Within DFT (PBEsol), the (11-20) surface of AuAg3 (R-3m) (7.2 Å film) is found to have a work function φ of 4.44 eV.